rhombohedral BaCdZn2 intermetallic (R3m); r2SCAN+SOC; formation energy from the elements -0.21 eV/atom
triclinic C6H16Al2Cl4N2 (P-1), under 0.5 GPa pressure; rVV10; calculated electronic band gap 5.25 eV
cubic strontium nitride chloride (Sr2NCl) (Fd-3m); r2SCAN+D3(BJ); electron band mass 0.50 mₑ
cubic WMo intermetallic (Fd-3m); DFT-HSE06; isotropic Poisson ratio (VRH) 0.284; longitudinal sound speed in the polycrystalline material 5.901 km s⁻¹; isotropic aggregate VS 3.241 km s⁻¹; elastic Debye temperature θD 430.2 K
monoclinic ZrGe2SSe5 (Cm); DFT (LDA); DOS near EF (about ±0.2 eV) 0.230 states/eV per atom
trigonal Sn2Ge13Si (P3m1); r2SCAN-L (remark: doubtful: it includes the strain energy of another functional's geometry); formation energy from the elements 0.05 eV/atom
trigonal copper gallium aluminum oxide Cu2GaAlO4 (P-3m1), +0.8% (0001) biaxial strain; DFT (LDA); E_strained − E_unstrained 1.289 meV per atom; mean in-plane stress (negative in compression) 2.517 GPa
monoclinic Zn3CdHgSeTe4 (Pm), uniaxially strained by +1.5% along [010]; DFT-r2SCAN; average volume per atom 30.1 Å³/atom